Computed values

Task: estimate the PBEsol+DMFT result for a (100) slab of Na2Fe2OSe2 [I4/mmm] (film 8.0 angstroms in thickness).
Answer: largest lasting moment of a d shell in the paramagnet 3.542 μB and largest instantaneous moment of a d shell 3.600 μB

Q: What does HSE12 give for the (11-20) surface of CoCuSnBi [P3m1] (8.1 Å film)?
A: The work function is 4.57 eV.

Q: What does HSE06+D3(BJ) give for a neutral S-on-W antisite (site 2 of 2) in Nb2W2S7Te [P3m1] (36-atom cell, from the pure elements) (remark: doubtful: it includes the strain energy of another functional's geometry)?
A: The formation energy is 4.86 eV.

Q: What does DFT (r2SCAN) give for the (010) surface of Hf2NiGe2 [C2/m] (7.8 Å film)?
A: The computed band gap is 0.00 eV.